First-principles data

We ran MACE-MPA-0 (machine-learned potential) on Zr4PtSi3 (space group Pm, no. 6) and found that its lowest zone-centre optic mode frequency (negative when imaginary) is 92.53 cm-1.

When W4STe7 (space group P3m1) is calculated with rev-vdW-DF2 (remark: doubtful), the c-axis lattice parameter is 27.82 Å.

We ran r2SCAN+D3(BJ)-ATM on V2Mo2O11 (space group R-3m, no. 166) (remark: doubtful: it includes the strain energy of another functional's geometry) and found that its enthalpy of formation is -2.16 eV per atom.

We ran GFN1-xTB (tight binding) on SnSiGe8C2 (space group Cm, no. 8) (+0.8% biaxial strain parallel to (010)) and found that its atomic volume is 20.3 Å3/atom.